First-principles data

We ran r2SCAN meta-GGA on LaNiGa$_2$ (I4$_1$/amd) and found that its total magnetic moment per atom is 0.00 μB per atom.
We ran r2SCAN meta-GGA on Li$_2$RhH$_3$ (Cmmm) and found that its total magnetic moment per atom is 0.00 μB per atom.
We ran r2SCAN meta-GGA on ScNb4C4H (I4/m) and found that its total magnetic moment per atom is 0.00 μB per atom.
When Cs$_2$KTlF$_6$ (Fm-3m) is calculated with r²SCAN+rVV10, the total magnetic moment per atom is 0.00 μB per atom.
We ran r²SCAN+rVV10 on Zn$_6$As$_2$Se$_3$ (I-4m2) and found that its total magnetic moment per atom is 0.00 μB per atom.
When ScTe4 (P4/mcc) is calculated with r²SCAN+rVV10, the total magnetic moment per atom is 0.00 μB per atom.
When triclinic tungstic oxide is calculated with r2SCAN meta-GGA, the total magnetic moment per atom is 0.00 μB per atom.
When Ta$_6$Si$_2$O$_9$N$_2$ (P-3m1) is calculated with GGA-PBEsol, the total magnetic moment per atom is 0.00 μB per atom.
When α-VIr is calculated with r2SCAN meta-GGA (remark: the magnetic order is undecided), the total magnetic moment per atom is 0.00 μB per atom.
We ran r²SCAN+rVV10 on rock-salt CsH (Fm-3m) and found that its total magnetic moment per atom is 0.00 μB per atom.
When In$_8$Pb$_2$Sn (R-3m) is calculated with r2SCAN meta-GGA, the total magnetic moment per atom is 0.00 μB per atom.
When MoO$_3$ (molybdic oxide) (R3c) is calculated with r²SCAN+rVV10, the total magnetic moment per atom is 0.00 μB per atom.
When ThOI$_2$ (P6$_3$/mmc) is calculated with HSE06+D3, the total magnetic moment per atom is 0.00 μB per atom.
We ran r2SCAN meta-GGA on Nb$_3$VN$_4$ (P-6m2) and found that its total magnetic moment per atom is 0.00 μB per atom.
When Ge$_2$Sb$_2$TeSe$_2$S$_2$ (P-3m1) is calculated with HSE06+D3, the total magnetic moment per atom is 0.00 μB per atom.
When NiAs-type manganese monoxide is calculated with r²SCAN+U, the total magnetic moment per atom is 0.00 μB per atom.